Simulation summary

[RPBE//r2SCAN+rVV10] initially bare GaAs(110), after adsorbing 17.7 Cl per nm², 1.35 nm² cell (remark: a rebuilt layer, which a real surface needn't reach; r2SCAN+rVV10 missed its lab check on level shifts): vacuum level shift relative to the unmodified surface, referenced to the electrostatic potential deep in the slab = 1.69 eV
[HSE06//r2SCAN+rVV10] rearranged form of fluorinated α-Al2O3(1-102), with terminal F and bridging F, after replacing 1.6 O per nm² by 2 F each, 1.22 nm² cell (remark: a rebuilt layer, which a real surface needn't reach): vacuum level shift relative to the unmodified surface, referenced to the electrostatic potential deep in the slab = 1.08 eV
[RPBE//r2SCAN+rVV10] β-Si3N4(10-10) with 4.5 NH2 and 4.5 NH per nm², after replacing 3.0 NH2 per nm² by Br, 1.32 nm² cell: vacuum level shift relative to the unmodified surface, referenced to the electrostatic potential deep in the slab = 1.11 eV
[rev-vdW-DF2//r2SCAN+rVV10] tetragonal SrTiO3(001) (TiO2 termination), clean at the outset, carrying 5.0 adsorbed HBr per nm², 1.21 nm² cell (remark: a rebuilt layer, which a real surface needn't reach): vacuum level shift relative to the unmodified surface, referenced to the electrostatic potential deep in the slab = 1.11 eV
[rev-vdW-DF2//r2SCAN+rVV10] GaN(10-10), with one OH on each top Ga and one H on each top N, after replacing 2.0 OH per nm² by F, 0.99 nm² cell: vacuum level shift relative to the unmodified surface, referenced to the electrostatic potential deep in the slab = 0.45 eV